[r2SCAN+rVV10] rhombohedral Na4Np3PuTe8 [#166]: formation energy from the elements = -1.35 eV per atom
[DFT (r2SCAN)] monoclinic CuCrHfS4 [#10]: formation energy from the elements = -1.17 eV per atom